DFT results

Compound	Symmetry	Theory	Remark	Result
monoclinic Rb₂NaInI₄	No. 10	vdW-DF2	-	directionally averaged hole effective mass (harmonic mean) 1.117 mₑ
K2Na2SiO4	C2/m	LDA	doubtful	directionally averaged hole effective mass (harmonic mean) 0.837 mₑ
orthorhombic RbKCl₂F₂	No. 63	WC	doubtful	directionally averaged hole effective mass (harmonic mean) 3.286 mₑ
monoclinic Na₂YBiTe₄	No. 10	mBJ	-	directionally averaged hole effective mass (harmonic mean) 0.453 mₑ
hexagonal KCdP	No. 194	r2SCAN	-	directionally averaged hole effective mass (harmonic mean) 0.140 mₑ
trigonal RbAu₃Te₂	No. 164	WC	-	directionally averaged hole effective mass (harmonic mean) 0.530 mₑ
Sr6SnS8	Fm-3m	TM	-	directionally averaged hole effective mass (harmonic mean) 0.642 mₑ
triclinic CsC₄N₃	No. 2	r2SCAN	doubtful	directionally averaged hole effective mass (harmonic mean) 3.764 mₑ
tetragonal AgAlGeSe₄	No. 82	HSE06	-	directionally averaged hole effective mass (harmonic mean) 1.087 mₑ
trigonal ZrRuI₆	No. 157	rVV10	doubtful	directionally averaged hole effective mass (harmonic mean) 6.562 mₑ
trigonal Cs₆OTe₂	No. 164	TASK	doubtful	directionally averaged hole effective mass (harmonic mean) 6.297 mₑ
Sb2OSeS	P1	LDA	-	directionally averaged hole effective mass (harmonic mean) 0.247 mₑ; Hill shear modulus 16.06 GPa; Hill-averaged Young's modulus 41.58 GPa; Voigt-Reuss-Hill Poisson ratio ν_VRH 0.295; v_L (polycrystal) 3.125 km s⁻¹; polycrystalline shear wave velocity 1.686 km s⁻¹
tetragonal NaAlTe₂	No. 122	MVS	-	directionally averaged hole effective mass (harmonic mean) 0.597 mₑ
CaLa2TiO6	C2/m	PBEsol	-	directionally averaged hole effective mass (harmonic mean) 1.929 mₑ; Hill shear modulus 51.83 GPa; Hill-averaged Young's modulus 138.6 GPa; Voigt-Reuss-Hill Poisson ratio ν_VRH 0.337; v_L (polycrystal) 6.046 km s⁻¹
rhombohedral Na₂TlBiBr₆	No. 146	PBEsol	-	directionally averaged hole effective mass (harmonic mean) 0.831 mₑ; Hill shear modulus 4.97 GPa; Hill-averaged Young's modulus 13.53 GPa; elastic stiffness c11 22.04 GPa; elastic stiffness c12 13.84 GPa; elastic stiffness c13 12.96 GPa
tetragonal Al₅P₂As₂Sb	No. 119	r2SCAN	doubtful	directionally averaged hole effective mass (harmonic mean) 0.408 mₑ
Sr4N2HBr	R-3m	LDA	doubtful	directionally averaged hole effective mass (harmonic mean) 3.069 mₑ
rhombohedral K₃ScCl₆	No. 148	HSE12	doubtful	directionally averaged hole effective mass (harmonic mean) 7.757 mₑ
rhombohedral YZnAsO	No. 166	PBEsol	-	directionally averaged hole effective mass (harmonic mean) 0.287 mₑ; Hill shear modulus 53.32 GPa; Hill-averaged Young's modulus 135.7 GPa; elastic stiffness c11 177.9 GPa; elastic stiffness c12 69.04 GPa
orthorhombic Al₃AsSb₂	No. 44	LDA	-	directionally averaged hole effective mass (harmonic mean) 0.184 mₑ
BeZnS2	P-4m2	LAK	-	directionally averaged hole effective mass (harmonic mean) 0.504 mₑ
rhombohedral CaAl₂ZrO₆	No. 146	r2SCAN	-	directionally averaged hole effective mass (harmonic mean) 1.791 mₑ
rhombohedral Cd₃MnSe₄	No. 160	HSE12s	not the ground state	directionally averaged hole effective mass (harmonic mean) 0.337 mₑ; Hill shear modulus 16.70 GPa; Hill-averaged Young's modulus 45.22 GPa; elastic stiffness c11 79.20 GPa; elastic stiffness c12 40.67 GPa; elastic stiffness c13 35.27 GPa
orthorhombic ZrPb₃O₈	No. 21	revTPSS	doubtful	directionally averaged hole effective mass (harmonic mean) 2.862 mₑ
monoclinic Sr₂MnZnO₂Se₂	No. 8	r²SCAN+rVV10	doubtful	directionally averaged hole effective mass (harmonic mean) 1.121 mₑ
cubic LiYPtSi	No. 216	LDA	-	directionally averaged hole effective mass (harmonic mean) 0.303 mₑ; Hill shear modulus 42.64 GPa; Hill-averaged Young's modulus 114.7 GPa; elastic stiffness c11 176.0 GPa; elastic stiffness c12 96.98 GPa
monoclinic Li₂YScI₈	No. 12	r²SCAN+D3(BJ)	doubtful	directionally averaged hole effective mass (harmonic mean) 0.954 mₑ
hexagonal Ba₂CaCl₆	No. 189	PBEsol	-	directionally averaged hole effective mass (harmonic mean) 1.107 mₑ; Hill shear modulus 18.25 GPa; Hill-averaged Young's modulus 47.82 GPa; elastic stiffness c11 65.85 GPa; elastic stiffness c12 34.97 GPa
monoclinic Rb₂Ra₂O₃	No. 12	r2SCAN	doubtful	directionally averaged hole effective mass (harmonic mean) 1.957 mₑ
tetragonal Fr₄Na₄Te₃Se	No. 107	r2SCAN	-	directionally averaged hole effective mass (harmonic mean) 0.966 mₑ; maximum phonon frequency at Γ (simulation cell) 185.0 1/cm; FrNaTe–FrNaSe mixing energy (P4/nmm endmembers as reference) 7.276 meV/atom
In2GaP2Sb	Cm	r2SCAN	doubtful: the gap is so narrow that the bands may be inverted	directionally averaged hole effective mass (harmonic mean) 0.090 mₑ
CsKNa2Te2	P4mm	r2SCAN	-	directionally averaged hole effective mass (harmonic mean) 1.036 mₑ